DFT results

Task: estimate the B3LYP-D4/C-PCM result for the first transition state in the aqueous cleavage of the W-O bond of WO2(OH)-OWO2OH (a cluster model of WO3) by HF (no further explicit waters, etchant at 1 mol/L, a path on which the metal first binds the new group; at this point: W-F forms and H transfer).
Answer: W-O distance (bond to the leaving group) 1.973 Å, magnitude of the imaginary frequency 540 cm-1, W-F distance (forming bond) 2.276 Å and angle between the forming bond and the bond to the leaving group 79 degrees

Q: What does B3LYP-D4/C-PCM give for the fourth transition state in the aqueous cleavage of the W-O bond of WO2(OH)-OWO2OH (a cluster model of WO3) by H2O2 (keeping its O-O bond) (3 further explicit waters, etchant at 1 mol/L, a path on which the metal first binds the new group; at this point: H transfer)?
A: The W-O distance (bond to the leaving group) is 2.330 Å and the magnitude of the imaginary frequency is 436 cm-1.